- Pd₄Au₄Bi (C2/m): hybrid DFT (HSE06) average DOS within approximately ±0.4 eV of the Fermi level 0.287 states/eV per atom